First-principles data

a fit to the RPA's screening (on r2SCAN's bands) gives Rh2O3(II)-type Ga2O3 an inverse range of the screening of 1.49 Å⁻¹. a fit to the RPA's screening (on r2SCAN's bands) gives MgGeO3 in Cc an inverse range of the screening of 1.33 Å⁻¹. a fit to the RPA's screening (on r2SCAN's bands) predicts that LaMoN3 in Pna21, #33 has an inverse range of the screening of 1.44 Å⁻¹.